We ran r2SCAN+rVV10 on Co1 Ni2 P2 S2 Zn2 (R-3m, rhombohedral) and found that its volume is 15.3 Å³ per atom.
When V8O9 (R-3c) is calculated with r2SCAN+U, the volume is 10.2 Å³ per atom.